Simulation summary

r2SCAN+rVV10 predicts that RuPd5 (space group P-62m, hexagonal) (uniaxial strain ∥ [11-20]: +3%) has a D(E) averaged from about 0.2 eV below to about 0.2 eV above EF of 1.814 states/eV per atom, an E(ε) − E(0) of 7.154 meV per atom and a uniaxial tensile stress (negative in compression) of 5.071 GPa. LDA gives SnSi3Ge4 (space group R3m, rhombohedral) a D(E) averaged from about 0.2 eV below to about 0.2 eV above EF of 0.048 states/eV per atom. r2SCAN+rVV10 gives SnSeTe (space group P-3m1) (on the lattice of PtSeTe) a D(E) averaged from about 0.2 eV below to about 0.2 eV above EF of 0.360 states/eV per atom. r2SCAN+rVV10 predicts that Cr3Si-type Mo3Al has a D(E) averaged from about 0.2 eV below to about 0.2 eV above EF of 0.436 states/eV per atom. rev-vdW-DF2 predicts that hcp ruthenium (uniaxial strain ∥ [11-20]: +3%) has a D(E) averaged from about 0.2 eV below to about 0.2 eV above EF of 0.836 states/eV per atom, an avg. Fermi velocity vF of 6.300 10⁵ m/s, an E(ε) − E(0) of 17.81 meV per atom and a uniaxial tensile stress (negative in compression) of 12.98 GPa. r2SCAN+D3(BJ)-ATM gives MnP-type PtGe (space group Pnma) (-1.5% biaxial strain in the (001) plane) a D(E) averaged from about 0.2 eV below to about 0.2 eV above EF of 0.250 states/eV per atom, an E(ε) − E(0) of 5.907 meV per atom and an average of the two in-plane principal stresses (tension taken as positive) of -3.852 GPa. r2SCAN predicts that Pt3Cd (space group Cmmm, orthorhombic) (constrained to the Pt3In lattice) has a D(E) averaged from about 0.2 eV below to about 0.2 eV above EF of 0.728 states/eV per atom, an avg. Fermi velocity vF of 4.629 10⁵ m/s, a direction-averaged Drude plasma frequency of 6.411 eV and a product of resistivity and electron mean free path, averaged over directions of 7.868 10⁻¹⁶ Ω m². r2SCAN-L gives Ir2ZnAl (space group P4/mmm) a D(E) averaged from about 0.2 eV below to about 0.2 eV above EF of 0.215 states/eV per atom.